{"compound": "(20-1) CeCoAl surface", "space_group": "C2/m", "system": "outermost layer Ce, subsurface Al", "method": "r2SCAN", "surface energy [J/m²]": 1.27}
{"compound": "(2-21) Ni9O10 surface", "space_group": "P-1", "system": "outermost layer O, subsurface Ni9O8", "method": "r2SCAN+U", "surface energy [J/m²]": 1.13}
{"compound": "TeO3", "space_group": "Pnna", "system": "(100) surface, ending in 2 O over O", "method": "r2SCAN", "surface energy [J/m²]": 1.09}
{"compound": "K3NbS4", "space_group": "Pnma", "system": "(001) surface, ending in KS over 2 S, Nb and 2 K", "method": "r2SCAN+rVV10", "surface energy [J/m²]": 0.43}